MgBr$_{2}$ [P4$_{2}$/mnm] / HSE / volume 27 Å³/atom
Ag$_{2}$CdGeO$_{4}$ [I$\bar{4}$] / r²SCAN / energy of formation -1.0 eV/atom
Cu$_{6}$Zn$_{2}$Al [P$\bar{3}$m1] / r²SCAN / energy of formation -0.1 eV/atom
TiNb$_{3}$O$_{6}$ [R$\bar{3}$] / HSE / energy of formation -2.7 eV/atom
CdSbAs [Pna21] / r²SCAN / energy of formation -0.1 eV/atom
ordered Cd$_{0.8}$Zn$_{0.2}$Se [R3m] / r2SCAN+rVV10 / energy of formation -0.7 eV/atom
AlTiBO$_{5}$ [Pnma], temperature: 300 / Boltzmann equation in PET-MAD, on a structure that the potential relaxed and DFT didn't / mean lattice thermal conductivity at 300 K by the Boltzmann equation in a learned potential 3.28 W/(m K) / lattice thermal conductivity in its best direction at 300 K by the Boltzmann equation in a learned potential 5.75 W/(m K) / lattice thermal conductivity in its worst direction at 300 K by the Boltzmann equation in a learned potential 1.77 W/(m K) / ratio of the best direction's lattice thermal conductivity to the worst's at 300 K by the Boltzmann equation in a learned potential 3.25 / mean lattice thermal conductivity with one isotope of each element at 300 K by the Boltzmann equation in a learned potential 3.31 W/(m K) / mean width of the phonons, as a share of their frequency, at 300 K by the Boltzmann equation in a learned potential 5.40 %
AgZn2AlTe4 [I-42m] / r2SCAN+rVV10 / density 5.52 g/cm³ / energy above competing phases 5 meV/atom / cohesive energy 3.00 eV/atom
Cs$_{2}$CdGeSe$_{4}$ [I$\bar{4}$2m] / r2SCAN+rVV10 / volume 32 Å³/atom
quaternary Heusler VMnCoAl [F$\bar{4}$3m] / HSE / calculated band gap 1.2 eV
LiAlAs$_{2}$ [Pca2$_{1}$], (100) surface plane / r²SCAN / surface energy 0.5 J/m2
AuO [P2$_{1}$/c] / r2SCAN with the gap of HSE06, with independent particles / film's extinction coefficient k at 193 nm 1.32 / film's refractive index n at 193 nm 2.12
Li$_{4}$CoH$_{5}$ [I4/m] / r²SCAN / density 2.06 g/cm³ / cohesive energy 2.65 eV/atom
BiMgSiS$_{4}$ [P4/nnc] / r²SCAN / energy of formation -0.9 eV/atom
Ga [R$\bar{3}$m], spin-unpolarized / HSE / energy of formation 0.1 eV/atom
Cs2AlTiO3N [R3] / DD-RSH-CAM with spin-orbit coupling / calculated band gap 6.0 eV
Pd2CuSn [P4/mmm], spin-orbit: if heavy / the Boltzmann equation for a metal (on r2SCAN's electron-phonon coupling, with PBEsol's spin-orbit correction) / phonon-limited resistivity at 300 K in r2SCAN, with any correction for spin-orbit coupling 11.34 μΩ cm / phonon-limited resistivity at 300 K along the best direction in r2SCAN, with any correction for spin-orbit coupling 8.24 μΩ cm / ratio of the highest to the lowest resistivity by direction in r2SCAN, with any correction for spin-orbit coupling 1.69 / mean free path of electrons at 300 K in r2SCAN, with any correction for spin-orbit coupling 10.3 nm / Drude lifetime of the electrons at 300 K 10.5 fs / resistivity at 300 K of a square wire 8 nm wide in r2SCAN, with any correction for spin-orbit coupling 17.4 μΩ cm
Ba$_{5}$Pd$_{4}$S [P$\bar{4}$m2] / r²SCAN / net moment 0.0 μB/atom
CoAg$_{3}$ [P4/nmm], (001) surface plane / r²SCAN / work function 4.2 eV
Ir$_{2}$GeTe [Pmc2$_{1}$], (021) surface plane / r2SCAN+rVV10 / surface energy 1.1 J/m2
W4FeB4 [C2/m] / r2SCAN, with independent particles / film's extinction coefficient k at 193 nm 2.36 / film's refractive index n at 193 nm 2.26 / thickness for an optical density of 3 at 193 nm 44 nm
BaCr$_{2}$VO$_{6}$ [C2/m] / r2SCAN+U / density 4.64 g/cm³ / energy above competing phases 62 meV/atom
Se$_{8}$S [C2], start: r²SCAN / G₀W₀@r2SCAN / least direct gap by G0W0 from r2SCAN 1.95 eV / excess of the least direct gap over the band gap by G0W0 from r2SCAN 0.15 eV
GaCl [Fm$\bar{3}$m] / HSE / complexity factor of the holes in HSE06 3.8 / hole mass in HSE06, in the lightest direction 0.37 mₑ / hole mass in HSE06, in the heaviest direction 0.37 mₑ